Computed values

crystal; symmetry; functional; remark; E_form [eV per atom]
Hf1 Pt2 Se6; C2/m; optB86b-vdW; doubtful: it includes the strain energy of another functional's geometry; -0.7
BaCaZr2O6; P4/mmm; PBE; -; -3.2
Al1 As2 Ga2 Sb1; I-4m2; PBE; -; -0.3
Al1 C2 Hf1; P4/mmm; PBEsol; -; -0.1
C1 Ge3; R3m; PET-OMat-S (machine-learned potential); -; 0.5
Mg4 Se5 Zn1; C2/m; PBEsol; -; -1.1
Nb1 S4 Ta1; P-3m1; r²SCAN+D3(BJ); -; -1.3
Cd1 Cu3; Pmmm; PBE; doubtful: it includes the strain energy of another functional's geometry; 0.1
Fe1 Ni1 Pt2; P3m1; PBEsol; -; 0.0
Ca2 In1 O6 Ta1; P4/mmm; rev-vdW-DF2; doubtful: it includes the strain energy of another functional's geometry; -2.7
Hf1 S4 Sn1; C2/m; LAK; doubtful: it includes the strain energy of another functional's geometry; -1.1
Bi2LuAlO6; P4/mmm; MACE-MPA-0 (machine-learned potential); -; -2.1
CPb2; Imma; PBEsol; -; 0.8
C6 Fe12 Nd1; R-3m; PBE; -; 0.0
Cl4 Mo1 Zr1; P2/m; LDA; doubtful: it includes the strain energy of another functional's geometry; -1.4
lanthanum yttrium oxide; P3m1; r2SCAN; -; -3.8